DFT results

V_{S} (q = 0) in trigonal MnS2O6F2 (P-3) (33-atom supercell, elemental reference states) was studied in vdW-DF-cx (remark: doubtful: it includes the strain energy of another functional's geometry), where its formation energy equals 8.26 eV. the monoclinic ZrTi5C6(010) surface (C2/m) (thickness t = 4.6 Å) was studied in HSE06 hybrid DFT, where its work function equals 4.17 eV. the cubic Sr2AuBi(110) surface (Fm-3m) (thickness t = 13.9 Å) was studied in HSE12s, where its calculated band gap equals 0.24 eV. Within optB88-vdW, Na_{Ca} in tetragonal CaFePN (P4/nmm) (1 in every 8 substituted) (remark: doubtful: it includes the strain energy of another functional's geometry) is found to have a substitution energy of 2.40 eV.